First-principles data

According to LAK on r²SCAN geometries, an In atom (with a share of the trapped electrons; neighbours O at 2.10, 2.20, 2.20 and 2.41 Å; nearest metal Zn at 2.58 Å; 4.55 Å from the defect) at interstitial H (charge -1; as a hydroxyl; nearest metals Zn at 2.4 Å, Zn at 2.5 Å, Zn at 2.7 Å, In at 3.2 Å and Ga at 3.3 Å) in low-density a-InGaZnO$_4$ model with ρ = 5.53 g·cm⁻³ (remark: such values missed their lab check, which had only other elements; a learned potential made the glass; it may ionize in a larger cell; metals trap two of the electrons, and in HSE06 such forms are almost never as stable as charge +1; includes a lasting rearrangement of the glass) has a C_Q (e²qQ/h) of ¹¹⁵In of -268 MHz and a quadrupole asymmetry parameter η of 0.77.